Simulation summary

Task: estimate the GGA-PBEsol result for Be3Zn5S7Se (No. 156).
Answer: Debye temperature from elastic constants 407.4 K

Task: estimate the GGA-PBEsol result for the strontium calcium telluride Sr2CaTe3 (No. 164).
Answer: Debye temperature from elastic constants 220.9 K

Q: What does GGA-PBEsol give for GaWCN (No. 156)?
A: The Debye temperature from elastic constants is 384.2 K.

Task: estimate the GGA-PBEsol result for the yttrium indium vanadium oxide YInV2O8 (No. 82).
Answer: Debye temperature from elastic constants 453.3 K

Q: What does r²SCAN give for BaAs2B2O7 (R32)?
A: The Debye temperature from elastic constants is 462.3 K.

Q: What does GGA-PBEsol give for the silver lanthanum telluride AgLaTe2 (No. 166)?
A: The Debye temperature from elastic constants is 146.5 K.

Task: estimate the GGA-PBEsol result for the yttrium copper selenide YCuSe2 (No. 12).
Answer: Debye temperature from elastic constants 256.5 K and orientationally averaged effective hole mass (harmonic average) 0.336 m₀

Q: What does HSE give for the Na-Be-Bi compound NaBeBi (No. 194)?
A: The Debye temperature from elastic constants is 231.4 K.

In the lab, CdO (NaCl structure, Fm-3m) shows a Debye temperature of 255 K (diffraction, divalent-ion scattering factors, X-ray Debye-Waller factors).
Task: estimate the r²SCAN result for CdO (P63/mmc).
Answer: Debye temperature from elastic constants 256.9 K

Q: What does GGA-PBEsol give for Cu2GaBS4 (No. 121)?
A: The Debye temperature from elastic constants is 432.5 K.

Task: estimate the HSEsol result for the scandium yttrium indium oxide Sc6YInO12 (No. 148).
Answer: Debye temperature from elastic constants 606.5 K

Task: estimate the GGA-PBEsol result for Sr2Zn2In2Al3Ga (C2).
Answer: Debye temperature from elastic constants 292.6 K